Computed values

1. Al2La9BaN8 (space group P4mm, #99): r²SCAN specific surface energy of the easiest face in its most favourable termination 0.61 J/m^2, work function ϕ of the energetically favoured termination of the easiest-to-form crystal face 2.10 eV
2. Al5Pt4Ir8Sc9CsTe2 (space group Pmmm, #47): r²SCAN specific surface energy of the easiest face in its most favourable termination 0.25 J/m^2, work function ϕ of the energetically favoured termination of the easiest-to-form crystal face 0.75 eV